clean Si(001)-2×1, band of the wag of BH2 bonded to two Ge (one mode per cell) at the reacting site after the step BH3(g) → BH2* + H* (at the two atoms of one dimer (bare Ge and bare Ge)), 2.4 nm² cell by rev-vdW-DF2 (remark: not checked against measurements; the product may have lower forms) => infrared intensity (per cell, field normal to the surface) 1.6 km/mol